At the r²SCAN+U level, CoGaTeO6 (P42nm) shows a static dielectric constant κ of 11.0.

According to r2SCAN meta-GGA, ordered Mg0.75Zn0.25O (Pmmm) has a static dielectric constant κ of 12.3.

According to r²SCAN and r²SCAN+rVV10, CaLaAsTe (R3m) has a static dielectric constant κ of 17.4.

According to r2SCAN meta-GGA, Y2VO4(AsO4) (I-4m2) has a static dielectric constant κ of 10.2.

At the r2SCAN meta-GGA level, tetragonal barium yttrium tantalate shows a static dielectric constant κ of 35.5. Measurements on Ba(Y0.5Ta0.5)O3 (alloy, Fm-3m) find a static permittivity of 33 (ceramic, at microwave frequency).

According to r²SCAN+U and HSE06, Sr2FeO3F (P4/nmm) has a static dielectric constant κ of 17.6.

According to r²SCAN and r²SCAN+rVV10, Ag3NbTe2S2 (Cmm2) has a static dielectric constant κ of 6.5.

According to r²SCAN and HSE06, Ag(O2)F (C2221) has a static dielectric constant κ of 7.7.